Calculations on the reaction O-H* + MoO2Cl2 → O-MoO2Cl* + HCl at a full inhibitor layer of ethanol (bound by EtOH + OH* → C2H5O* + H2O; 3.4 per nm²), less one molecule per cell, on amorphous SiO2 with 4.1 OH per nm² (1.45 nm² cell, gas at 10 Pa) with transition-state theory on optB88-vdW//r2SCAN+rVV10 (remark: not checked against measurements; one patch of a glass that a learned potential made; the slab has a lower form; with estimated vibrations) yield a kB T² d ln k/dT for the reaction from the adsorbed state at 400 °C of 0.69 eV, a log10 of the forward rate constant from the adsorbed state (s⁻¹) at 400 °C of 8.0, a lg(k_rev/s⁻¹), T = 400 °C of 8.7, an Ea for desorption of the gaseous product (Arrhenius, 400 °C) of 0.46 eV, a log10 k_des (k_des in s⁻¹) for the gaseous product at 400 °C of 11.7 and a log10 of the reactive sticking coefficient at 400 °C of -4.0.
With transition-state theory on ωB97M-V//r2SCAN+rVV10, we obtain for the reaction [C4H9S]* + HfCp2Cl2 → Cl* + [C4H9S]Hf(C5H5)2Cl (HfCp2Cl2 = dichlorobis(cyclopentadienyl)hafnium) at a full inhibitor layer of butanethiol (bound by BuSH + OH* → C4H9S* + H2O; 3.3 per nm²) on amorphous HfO2 with 6.7 OH per nm² (1.19 nm² cell, gas at 10 Pa) (remark: not checked against measurements; an unconfirmed saddle; one patch of a glass that a learned potential made; with estimated vibrations) a kB T² d ln k/dT for the reaction from the adsorbed state at 250 °C of 0.69 eV, a log10 of the forward rate constant from the adsorbed state (s⁻¹) at 250 °C of 4.7, a lg(k_rev/s⁻¹), T = 250 °C of 10.1 and a log10 of the reactive sticking coefficient at 250 °C of -5.7.